First-principles data

crystal	symmetry	system	method	strain energy [meV per atom]	uniaxial normal stress (compression negative) [GPa]
Ta₅Mn₄Ir	No. 123	+2.4% strain applied along the [110] axis	PET-OMat-S (machine-learned potential)	5.069	4.656